crystal; symmetry; theory; calculated lowest direct bandgap [eV]
Pb2AlTaO6; P4/mmm; HSE06@PBE; 2.911